{"formula": "amorphous SiO2 network", "case": "one CH4 molecule, at one cell's lowest site, centred 3.38 Å from the nearest atom of the undisturbed glass, closest contact H to O 2.82 Å", "xc": "r2SCAN+rVV10", "remark": "not checked against measurements; a learned potential made the glass", "insertion energy (from the gas phase, negative when bound) [eV]": -0.30, "zero-point energy (ZPE) contribution to the energy of solution [eV]": 0.03}
{"formula": "C2H5 dissociation into CH3 and CH2 on the Al-terminated (110) surface of γ-TiAl", "xc": "rev-vdW-DF2", "TS bond distance of the cleaving C–C bond [angstrom]": 2.05, "magnitude of the TS imaginary frequency with the slab atoms held fixed [1/cm]": 587, "transition-state net Bader charge of the adsorbate [e]": -1.16, "zero-point energy contribution to the forward activation barrier [eV]": -0.11}
{"formula": "H_ad on acac/Rh(111) with an acac areal density of 1.9 nm⁻²", "case": "1.57 nm² cell, acac: acetylacetonate", "xc": "rev-vdW-DF2", "Bader charge on the adsorbate (net) [e]": -0.18, "adsorbate-induced work function change [eV]": 0.02, "ω_max of the adsorbate (harmonic) [1/cm]": 1116}
{"formula": "breaking of the Ga-N bond in a cluster model of GaN, Ga(OH)2(H2O)-NHGa(OH)2(H2O), on reaction with F⁻ in the aqueous phase", "case": "3 further explicit waters, etchant at 1 mol/L, a path on which the metal first binds the new group", "xc": "r2SCAN-D4/SMD//B3LYP-D4", "remark": "this method missed its lab check; the metal has fewer neighbors than in many solids, so may react far more easily than its film; the metal may hold too few waters; ωB97M-V's barriers on metals are below measured ones; forms with a further bridge, which can be much lower, were left out", "maximum Gibbs energy rise from the reactants or any minimum to a later transition state at 25 °C [kJ/mol]": 49.9, "log10 of the Eyring rate constant per bond (s⁻¹) at 25 °C and 1 M etchant": 4.0}
{"formula": "C2H2 adsorbed on Si-terminated PtSi(011) (axes b < a < c)", "xc": "RPBE//rev-vdW-DF2", "remark": "the same calculation in rev-vdW-DF2 missed its lab check on binding energies", "ΔG_ads (harmonic approximation, 200 °C, 10 Pa) [eV]": -0.61, "ΔG_ads (harmonic approximation, 300 °C, 10 Pa) [eV]": -0.36, "ΔG_ads (harmonic approximation, 400 °C, 10 Pa) [eV]": -0.10}
{"formula": "the aqueous cleavage of the Si-O bond of Si(OH)3-OSiH3 (a cluster model of SiO2) by HF", "case": "2 further explicit waters, etchant at 1 mol/L, associative path", "xc": "r2SCAN-D4/SMD//B3LYP-D4", "remark": "this method missed its lab check; in ωB97M-V/SMD it lies below a neighboring minimum, so is no barrier from that side", "relative Gibbs energy of TS2 (hydrogen transfer, 25 °C, separated reactants as zero) [kJ/mol]": 33.7, "Gibbs energy ΔG of the Si–O bond-breaking transition state TS3 at 25 °C referenced to infinitely separated reactants [kJ/mol]": 37.1}
{"formula": "amorphous indium gallium zinc oxide with an atomic ratio of In:Ga:Zn = 4:1:1", "case": "Ga atom (bonded to 4 O at 1.83 to 1.88 Å), defect-free, quenched sample 1", "xc": "r2SCAN with semicore states", "remark": "such values missed their lab check; a learned potential made the glass", "⁷¹Ga quadrupole coupling constant (C_Q) [MHz]": -14.2}
{"formula": "gas-phase reaction Ta(OMe)5 + H2O → Ta(OH)(OMe)4 + MeOH", "xc": "r2SCAN-D4//PBE0-D3(BJ)", "remark": "not checked against measurements", "ΔrH(298 K) [kJ/mol]": 4.7}